We ran r2SCAN with HSE06 band edges on Eu_Sr in α-NaFeO2-type SrHfN₂ and found that its (+/0) donor level below the conduction band is 0.34 eV.

When monoclinic RbIrF₅ [C2/c] is calculated with DFT (r2SCAN), the Ir-site Vzz is -11.5 ×10²¹ V/m² and the electric field gradient asymmetry η at the iridium nucleus is 0.30.

When monoclinic La₈FeRh₂ [C2/m] is calculated with DFT (r2SCAN), the Fe-site Vzz is -4.63 ×10²¹ V/m², the electric field gradient asymmetry η at the iron nucleus is 0.25, the Rh-site Vzz is -15.0 ×10²¹ V/m² and the electric field gradient asymmetry η at the rhodium nucleus is 0.52.

When monoclinic SbAsTe₃ [C2/m] is calculated with r2SCAN+SOC (remark: The undoped crystal's own electrons and holes change the coefficient by 10 μV/K or more up to 10¹⁸ per cm³ at 300 K, up to 10¹⁹ at 600 K and up to 10²⁰ at 900 K, and the second set's often at heavier doping and lower temperature too. Those values, of which some even have their sign reversed, hang on the gap, and on giving electrons and holes the same relaxation time. r2SCAN usually makes a gap too narrow. HSE06 gives these bands a gap of 0.35 eV), the thermopower of the undoped material at 600 K assuming DOS-proportional scattering is 7 uV/K.